DFT results

crystal, space group, case, theory, ⁶⁹Ga quadrupolar coupling constant C_Q [MHz], spin density integrated over the atom's Voronoi cell [electrons]
wurtzite AlN, P63mc, "Ga on Al's site next to Zn on Al's site, charge +1, spin 1, about Cs symmetry, nucleus: Ga with 4 N at 1.92 to 1.98 Å, part of the defect, 4.93 Å from the atom with the most spin", DD-PBE0 on HSE06 geometries, 20.5, -0.002